When Ga1 N5 Y4 [Immm] is calculated with PBEsol (remark: without LO-TO splitting), the top zone-centre optical mode is 604 1/cm.

When As1 Ge1 P1 Zn1 [R3m] is calculated with LDA (remark: without LO-TO splitting), the top zone-centre optical mode is 374 1/cm.